First-principles data

Crystal & Space group & System & Theory & Remark & Result \\
\hline
4H-carborundum & - & Si-site Cu (CuSi), 4H phase, 1×10²⁰ cm⁻³ defects on Si h sites, charge state -2, 1 unpaired spin each, without free-carrier scattering, orientationally averaged & r2SCAN + T-matrix and Boltzmann transport & this method missed its lab check on dopants that give free carriers; the defect's scattering is probably a little low; leaves out scattering by the defect's spin or reorientation; rough, as its electronic state depends on the k-points; sensitive to a small gap between the defect's levels & lattice thermal conductivity (T = 300 K, boundary mean free path Λ$_b$ = 20 nm) 23.1 W m-1 K-1; lattice thermal conductivity (T = 300 K, boundary mean free path Λ$_b$ = 100 nm) 44.8 W m-1 K-1; lattice thermal conductivity (T = 300 K, boundary mean free path Λ$_b$ = 1000 nm) 73.2 W m-1 K-1 \\
β-Ga2O3 & C2/m & Ir on Ga's site, octahedral Ga site, neutral, 1e20 defects/cm³, axes b < c < a & PBEsol (partly with r2SCAN force constants) + T-matrix and Boltzmann transport & the same calculation in r2SCAN missed its lab check & lattice contribution to the thermal conductivity parallel to a at room temperature 11.6 W m-1 K-1; lattice thermal conductivity along the b axis at room temperature 19.2 W m-1 K-1; phonon thermal conductivity normal to the (001) plane at room temperature 15.2 W m-1 K-1 \\
zinc blende boron monophosphide & - & Ta interstitial defect (Ta$_\text{i}$), [defect] = 1×10²⁰ cm⁻³, q = +1, ignoring scattering from mobile carriers & r2SCAN + T-matrix and Boltzmann transport & this method missed its lab check on dopants that give free carriers & lattice thermal conductivity κ$_L$ at room temperature with the defect modeled as a massless force-constant perturbation 119 W m-1 K-1 \\